DFT results

## Sn3Te4 (C2/m)
r2SCAN meta-GGA results
volumetric mass density: 6.25 g/cm³
formation energy with respect to competing phases: 7 meV per atom
cohesive energy (E_coh): 2.90 eV/atom
total density of states (TDOS) at E_F: 0.51 per eV per atom

## FeRbF3 (Cmmm)
r²SCAN+U results
volumetric mass density: 4.54 g/cm³
formation energy with respect to competing phases: 6 meV per atom

## Rb2Te3 (Pnma)
r²SCAN+rVV10 results
volumetric mass density: 4.58 g/cm³
formation energy with respect to competing phases: -22 meV per atom
cohesive energy (E_coh): 2.69 eV/atom

## Bi4O4S3 (Amm2)
r2SCAN meta-GGA results
average volume per atom: 18.7 Å3/atom

## Rb3AuSn4 (Pmmn)
HSE06 hybrid DFT results
calculated energy gap: 0.97 eV

## TbIrGa3 (Pnma), (102) surface
r2SCAN meta-GGA results
work function Φ: 3.60 eV

## (NO2)8Au(AsF6)7F6 (P-1)
HSE06 hybrid DFT results
calculated energy gap: 4.72 eV

## Sr2CeMnO6 (P21/c)
HSE06 hybrid DFT results
calculated E_g (direct): 3.85 eV